RPBE on r2SCAN geometries run on substitutional ruthenium on an tungsten site in a-Ni₅₅W₄₅, mean over sites (remark: not checked against measurements; a learned potential made the glass; only 1 site gave a value; sites were chosen for an easy hop of the host's atom) finished: binding energy to a neighbouring W vacancy (positive if they attract) = 0.06 eV, barrier to hop into a neighbouring W vacancy = 0.77 eV
DFT (r2SCAN) run on substitutional molybdenum on an tungsten site in a-WN, mean over sites (remark: not checked against measurements; a learned potential made the glass; sites were chosen for an easy hop of the host's atom) finished: binding energy to a neighbouring W vacancy (positive if they attract) = -0.17 eV, barrier to hop into a neighbouring W vacancy = 1.08 eV, activation energy of the vacancy hop relative to W's own (barrier difference less binding) = 0.04 eV
RPBE on r2SCAN geometries run on substitutional molybdenum on an tungsten site in a-W₃₆Si₁₄N₅₀, mean over sites (remark: not checked against measurements; a learned potential made the glass; some hops don't start from their lowest state; sites were chosen for an easy hop of the host's atom) finished: binding energy to a neighbouring W vacancy (positive if they attract) = -0.14 eV, barrier to hop into a neighbouring W vacancy = 1.13 eV, activation energy of the vacancy hop relative to W's own (barrier difference less binding) = -0.10 eV
RPBE on r2SCAN geometries run on substitutional tin on an tungsten site in a-W₂N, mean over sites (remark: not checked against measurements; a learned potential made the glass; sites were chosen for an easy hop of the host's atom) finished: binding energy to a neighbouring W vacancy (positive if they attract) = 0.57 eV
PBEsol on r2SCAN geometries run on substitutional silicon on an tungsten site in a-W₃₆Si₁₄N₅₀, mean over sites (remark: not checked against measurements; a learned potential made the glass; the glass settled further at some sites; some hops differ from the host atom's; sites were chosen for an easy hop of the host's atom) finished: binding energy to a neighbouring W vacancy (positive if they attract) = 0.45 eV
PBEsol on r2SCAN geometries run on substitutional tin on an tungsten site in a-W₄N, mean over sites (remark: not checked against measurements; a learned potential made the glass; only 2 sites gave a value; sites were chosen for an easy hop of the host's atom) finished: binding energy to a neighbouring W vacancy (positive if they attract) = 0.88 eV
RPBE on r2SCAN geometries run on substitutional titanium on an tungsten site in a-W₃₆Si₁₄N₅₀, mean over sites (remark: not checked against measurements; a learned potential made the glass; some hops don't start from their lowest state; sites were chosen for an easy hop of the host's atom) finished: binding energy to a neighbouring W vacancy (positive if they attract) = -0.03 eV, barrier to hop into a neighbouring W vacancy = 0.76 eV, activation energy of the vacancy hop relative to W's own (barrier difference less binding) = -0.49 eV
RPBE on r2SCAN geometries run on Mo on W's site in amorphous W4N, mean over sites (remark: not checked against measurements; a learned potential made the glass; some hops differ from the host atom's; sites were chosen for an easy hop of the host's atom) finished: binding energy to a neighbouring W vacancy (positive if they attract) = 0.02 eV, activation energy of the vacancy hop relative to W's own (barrier difference less binding) = -0.16 eV
RPBE on r2SCAN geometries run on substitutional iridium on an tungsten site in a-Ru₄₆W₂₈N₂₆, mean over sites (remark: not checked against measurements; a learned potential made the glass; only 2 sites gave a value; sites were chosen for an easy hop of the host's atom) finished: binding energy to a neighbouring W vacancy (positive if they attract) = -0.09 eV
DFT (r2SCAN) run on substitutional copper on an tungsten site in a-W₃₉Si₂₃N₃₈, mean over sites (remark: not checked against measurements; a learned potential made the glass; some hops differ from the host atom's; sites were chosen for an easy hop of the host's atom) finished: binding energy to a neighbouring W vacancy (positive if they attract) = 0.19 eV, activation energy of the vacancy hop relative to W's own (barrier difference less binding) = -0.89 eV
PBEsol on r2SCAN geometries run on substitutional silicon on an tungsten site in a-WN, mean over sites (remark: not checked against measurements; a learned potential made the glass; some hops don't start from their lowest state; some hops differ from the host atom's; sites were chosen for an easy hop of the host's atom) finished: binding energy to a neighbouring W vacancy (positive if they attract) = 0.10 eV, activation energy of the vacancy hop relative to W's own (barrier difference less binding) = -1.08 eV
RPBE on r2SCAN geometries run on substitutional aluminum on an tungsten site in a-W₄N, mean over sites (remark: not checked against measurements; a learned potential made the glass; sites were chosen for an easy hop of the host's atom) finished: binding energy to a neighbouring W vacancy (positive if they attract) = 0.19 eV, barrier to hop into a neighbouring W vacancy = 0.36 eV, activation energy of the vacancy hop relative to W's own (barrier difference less binding) = -0.63 eV
RPBE on r2SCAN geometries run on substitutional lanthanum on an tungsten site in a-W₂N, mean over sites (remark: not checked against measurements; a learned potential made the glass; only 1 site gave a value; sites were chosen for an easy hop of the host's atom) finished: binding energy to a neighbouring W vacancy (positive if they attract) = 1.39 eV
RPBE on r2SCAN geometries run on substitutional gold on an tungsten site in a-W₂C, mean over sites (remark: not checked against measurements; a learned potential made the glass; only 1 site gave a value; sites were chosen for an easy hop of the host's atom) finished: binding energy to a neighbouring W vacancy (positive if they attract) = -0.68 eV, activation energy of the vacancy hop relative to W's own (barrier difference less binding) = 0.70 eV
PBEsol on r2SCAN geometries run on substitutional rhenium on an tungsten site in a-WN, mean over sites (remark: not checked against measurements; a learned potential made the glass; some hops don't start from their lowest state; sites were chosen for an easy hop of the host's atom) finished: binding energy to a neighbouring W vacancy (positive if they attract) = 0.03 eV, barrier to hop into a neighbouring W vacancy = 1.24 eV, activation energy of the vacancy hop relative to W's own (barrier difference less binding) = -0.02 eV
RPBE on r2SCAN geometries run on Rh on W's site in amorphous Ta40W35Si25, mean over sites (remark: not checked against measurements; a learned potential made the glass; only 2 sites gave a value; sites were chosen for an easy hop of the host's atom) finished: binding energy to a neighbouring W vacancy (positive if they attract) = 0.19 eV, barrier to hop into a neighbouring W vacancy = 1.10 eV, activation energy of the vacancy hop relative to W's own (barrier difference less binding) = -0.52 eV